Q: What does RPBE//r2SCAN+rVV10 give for the reaction SiH3CH3(g) → SiH2CH3* + H* (dissociative adsorption) at the two atoms of one dimer (bare Si and bare Si) on clean Si(001)-2×1, strained by +1.5% in its plane (2.44 nm² cell) (remark: r2SCAN+rVV10 missed its lab check on barriers)?
A: The activation energy with respect to the adsorbed reactant is 0.28 eV, the saddle-point energy relative to the separated reactants is 0.20 eV and the activation energy of the reverse reaction is 1.91 eV.